| crystal | space group | system | method | theoretical smallest direct gap [eV] |
|---|---|---|---|---|
| AgAuS | Cmcm | - | DFT (PBEsol) | 0.388 |
| PbGe4Se3Te2 | R3m | +1.2% biaxial strain in the (0001) plane | DFT (r2SCAN) | 0.804 |